At the PBEsol level, Al2Sn4O11 (space group P-1) (remark: doubtful: it includes the strain energy of another functional's geometry) shows an energy of formation of -1.85 eV/atom.